Calculated properties

ZrIrGe (Pnma) was studied in PBEsol, where its near-Fermi-level density of states (DOS, window half-width ≈ 0.4 eV) equals 0.545 states/eV per atom, its GH equals 98.27 GPa, its Young's modulus (Voigt–Reuss–Hill average) equals 254.0 GPa, its Poisson's ratio (Hill) equals 0.292, its longitudinal sound speed in the polycrystalline material equals 5.292 km s⁻¹ and its polycrystalline transverse sound velocity equals 2.866 km s⁻¹.
Within HISS, the neutral Pt vacancy (VPt) in Y₂PtSi (Amm2) (supercell of 24 atoms) is found to have a near-Fermi-level density of states (DOS, window half-width ≈ 0.4 eV) of 0.393 states/eV per atom.
A substitutional Lu impurity at the La site (LuLa) in LaCo₂ (P6/mmm) (site fraction 1/8) was studied in optB88-vdW (remark: doubtful: it includes the strain energy of another functional's geometry), where its ΔE_sub equals -0.33 eV.
A substitutional Ga impurity at the Ti site (GaTi) in ZrTiSe₄ (P2/m) (site fraction 1/4) was studied in rVV10, where its near-Fermi-level density of states (DOS, window half-width ≈ 0.4 eV) equals 0.290 states/eV per atom.
Ir substituting for Sn in alpha-Sn (Fd-3m) (1 in 32) was studied in HISS, where its near-Fermi-level density of states (DOS, window half-width ≈ 0.4 eV) equals 0.164 states/eV per atom.
LaPuBr6 (P-3) was studied in PET-OMat-S (machine-learned potential), where its GH equals 13.57 GPa, its Young's modulus (Voigt–Reuss–Hill average) equals 34.72 GPa, its highest Γ-point phonon frequency of the simulation cell equals 148.8 cm^-1, its mixing enthalpy with respect to P63/m PuBr₃ and P63/m LaBr₃ equals 2.295 meV/atom, its Poisson's ratio (Hill) equals 0.279 and its longitudinal sound speed in the polycrystalline material equals 2.786 km s⁻¹.
Within r²SCAN, Y₄AlS₃ (Cmmm) is found to have a lattice parameter a of 8.171 Å, a cell parameter along the b axis of 11.40 Å and a lattice constant c of 3.901 Å.
Within LDA, Rb2SrSn2Se4 (C2/m) is found to have a calculated lowest direct band-gap energy E_dir of 0.747 eV.
The (101̄0) surface plane of Mg₃Y₃Rh₂Zn (P6̄2m) (slab thickness = 12.8 Å) was studied in HSE06 (remark: doubtful), where its near-Fermi-level density of states (DOS, window half-width ≈ 0.2 eV) equals 0.660 states/eV per atom.
NiAgF₂ (R3̄m) was studied in PBEsol, where its volume equals 15.1 Å³ per atom.
Within SevenNet-l3i5 (machine-learned potential), a neutral Ga-on-Sb antisite (site 3 of 4) in Ga3Al3As2Sb4 (Pm) (24-atom cell, from the pure elements) is found to have an E_f of 1.04 eV.
The (100) surface plane of K₂NaScF₆ (I4/m) (slab thickness = 8.9 Å) was studied in HSE06, where its calculated lowest direct band-gap energy E_dir equals 6.779 eV.
The (11-20) surface of Pb2STe (R3m) (12.8 Å film) was studied in HSE06, where its surface energy σ equals 0.22 J m⁻².
The (101̄0) surface plane of Mg₄Pt₂PdAu (R3̄m) (slab thickness = 6.5 Å) was studied in r²SCAN, where its near-Fermi-level density of states (DOS, window half-width ≈ 0.2 eV) equals 0.306 states/eV per atom.
The (010) surface plane of BaSnS₃ (Pnma) (slab thickness = 3.9 Å) was studied in r2SCAN+D3(BJ), where its surface energy σ equals 0.36 J m⁻².
Within r²SCAN, InMnI3 (C2/m) (remark: not the ground state) is found to have an average electron effective mass of 2.07 m₀.
Within r²SCAN, MgZn₃Ag₂F₁₀ (Cm) is found to have an average electron effective mass of 0.49 m₀.
A neutral Mn vacancy in Hf3MnIr2 (P4/mmm) (24-atom cell) was studied in PBEsol+DMFT, where its largest local d moment surviving at long times in the paramagnet equals 0.099 Bohr magnetons and its maximum instantaneous local moment of a d shell equals 1.764 Bohr magnetons.
Within PBEsol, the (001) surface plane of ScAgTe₂ (P4̄2₁m) (slab thickness = 13.7 Å) is found to have an E_vac − E_CBM of 4.21 eV.
A substitutional Cr impurity at the Si site (CrSi) in Si₂CN₄ (Pc) (site fraction 1/8) was studied in HSE06 (remark: doubtful: two programs disagree under PBEsol), where its max. atomic spin moment ms equals 1.917 Bohr magnetons.
The neutral Ag vacancy (VAg) (site 1 of 3) in AuAg₅Zn₆ (P1̄) (supercell of 24 atoms) was studied in PBEsol (remark: doubtful: a label or description may not fit the structure that was computed), where its mean outward relaxation of the nearest neighbours around the defect equals -0.103 Å.
A neutral P-on-Fe antisite in Ta4FeP (P4/mcc) (24-atom cell) was studied in HSE12, where its near-Fermi-level density of states (DOS, window half-width ≈ 0.4 eV) equals 0.375 states/eV per atom.
Within PBEsol, ScHfIrCu (F4̄3m) is found to have an E_f of -0.62 eV atom⁻¹.
The neutral Mo vacancy (VMo) (site 3 of 3) in TiMo₃S₆Se₂ (Pm) (vs. pure elements, 24 atoms/cell) was studied in vdW-DF-C09 (remark: doubtful: it includes the strain energy of another functional's geometry), where its E_f equals 6.03 eV.
The (101̄1) surface plane of La₂Pd₆Sn (P3̄m1) (slab thickness = 11.6 Å) was studied in PBEsol, where its calculated band gap Eg equals 0.00 eV.
Within r²SCAN, a neutral interstitial C atom (Cᵢ) in Nb₅Pd₂ (I4/mmm) (supercell of 35 atoms) is found to have a maximum host-atom displacement of 0.364 Å.
Within PBEsol, Zr₆Ru₅Pd (Immm) is found to have a volume of 17.1 Å³ per atom.
A substitutional Ge impurity at the Ga site (GeGa) in Ti₃GaCN (P3̄m1) (site fraction 1/8) was studied in HSE06, where its near-Fermi-level density of states (DOS, window half-width ≈ 0.4 eV) equals 0.312 states/eV per atom.
Within HSE06, Ti2ZnAl (P4/mmm) is found to have a near-Fermi-level density of states (DOS, window half-width ≈ 0.4 eV) of 0.690 states/eV per atom.
The (101̄0) surface plane of YCuPb (P6₃mc) (slab thickness = 11.8 Å) was studied in r²SCAN, where its vacuum work function equals 4.40 eV.
The (010) surface of MgHg2Te3 (Cc) (13.7 Å film) was studied in r²SCAN, where its E_vac − E_CBM equals 4.18 eV.
A substitutional Pb impurity at the Al site (PbAl) in Al₂B₅N₇ (C2) (site fraction 1/6) was studied in HSE06, where its calculated largest energy gap near the Fermi level equals 3.284 eV, its calculated energy gap between occupied and unoccupied states equals 0.952 eV, its net μ_spin per cell equals 1 Bohr magnetons and its max. atomic spin moment ms equals 0.169 Bohr magnetons.